Calculated properties

Compound  Space group  Method  Remark  Lowest optical phonon at the zone centre (negative if imaginary) [cm⁻¹]
monoclinic Pd5Au  C2/m  DFT-PBEsol  -  98.18
tetragonal Hf8Al  I4/mmm  PET-OMat-S (machine-learned potential)  -  72.88
monoclinic TiVS3  P21/m  DFT-PBEsol  -  146.6
orthorhombic BaY3Ru  Pmma  DFT-PBEsol  -  51.82
tetragonal Ba2LaRh  P4/nmm  PET-OMat-S (machine-learned potential)  -  17.97
trigonal Mg6Pd2Cu  P-3m1  PET-MAD-S 1.6 (machine-learned potential)  -  36.96
SnZnSSe  R3m  DFT (LDA)  -  38.31
Nb2WCN2  P-6m2  DFT-PBEsol  -  136.4
Ir8Co  I4/mmm  MACE-MPA-0 (machine-learned potential)  -  108.4
monoclinic PtAg3  C2/m  DFT-PBEsol  -  81.08
Mg2B  P-3m1  DFT-PBEsol  -  75.88
orthorhombic GdRhSi  Pnma  SevenNet-l3i5 (machine-learned potential)  -  85.16
rhombohedral TiCuAl2  R-3m  DFT-PBEsol  -  55.85
hexagonal YHBrI  P63mc  PET-OMat-S+D3(BJ) (machine-learned potential)  -  18.85
cubic Sc2CoGa  Fm-3m  DFT-PBEsol  not the ground state  74.12
MnFe5Ni4  P4mm  DFT-PBEsol  -  62.06
tetragonal SrPt2ZnGe  I-4m2  PET-OMAD-S (machine-learned potential)  -  69.54
hexagonal Zr3Ti3GeSi2  P-62m  DFT-PBEsol  -  146.0
cubic TiRuFeAl  F-43m  DFT-PBEsol  -  213.5
hexagonal ScZn2  P6/mmm  PET-OMAD-S (machine-learned potential)  -  116.0
tetragonal Ni4Cu3Zn  I4/mmm  PET-OMat-S (machine-learned potential)  -  104.4
rhombohedral GeBi2Se4  R-3m  DFT (LDA)  -  37.10
hexagonal BaMgAu  P-62m  MACE-MPA-0 (machine-learned potential)  -  18.99
Y3Sb2Te  P-3m1  DFT-PBEsol  -  82.82
tetragonal SrIn8  I4/mmm  DFT-PBEsol  -  21.16
Mg5In2Ga  I4/mmm  DFT-PBEsol  -  66.60
rhombohedral Ca4Ag2ZnGa  R-3m  DFT-PBEsol  -  58.95
LaYAgCu  P4mm  SevenNet-l3i5 (machine-learned potential)  -  47.56
orthorhombic Sr3PdP4  Immm  DFT-PBEsol  -  79.15
rhombohedral Sc4RhNi2  R-3m  DFT-PBEsol  -  122.2
trigonal BaLaAl2Ge2  P-3m1  PET-OMAD-S (machine-learned potential)  -  76.26
tetragonal NiAl5  P4/mmm  DFT-PBEsol  -  75.23